Computed values

LiPt2Sn [P63/mmc], Zn substituting for Li, 1 in 8 by DFT-PBE => ΔE<sub>sub</sub> 0.5 eV
Mo2AsP [Pmc21] by DFT-PBE => mean density of states in a window of roughly ±0.2 eV centred on E<sub>F</sub> 0.590 states/eV per atom, VRH shear modulus G 94.37 GPa, aggregate Young's modulus Y (VRH) 241.0 GPa